At the RPBE//r2SCAN+rVV10 level, the etch step Cl2(g) → Cl (on the site's neighbour Si) + Cl (on the site's own Si), with the surface's Si-Si (the named bond) parted (the first reaction of Cl2 near the Si-Si dimer bond of (*O)(*Si)(*SiCl)SiCl; O inserted in one of its back bonds) on Cl-terminated Si(100)-(2×1) (one Cl per dimer atom) (A$_{cell}$ = 1.18 nm²) (remark: not checked against measurements) shows an energy of adsorption before reaction (negative = favourable) of 0.12 eV and a reaction energy from separated reactants to product of -0.78 eV.

At the RPBE//r2SCAN+rVV10 level, the etch step (*O)3SiH + HF(g) → (*O)3SiF + H2(g) (HF replacing H) on α-cristobalite SiO2(101) with 4.9 Si-H per nm² (A$_{cell}$ = 1.63 nm²) (remark: not checked against measurements) shows an energy of adsorption before reaction (negative = favourable) of -0.03 eV, a ΔE$_{rxn}$ with reactants and products at infinite separation of -1.24 eV, a reaction energy from separated reactants to adsorbed products of -1.20 eV and an energy required to desorb the volatile reaction product of -0.04 eV.